DFT results

Calculations on Zr5Ni2Al [I4/mmm] with r²SCAN yield an E_f of -0.28 eV atom⁻¹. With r²SCAN, we obtain for Au4Al [I4/m] an E_f of -0.19 eV atom⁻¹.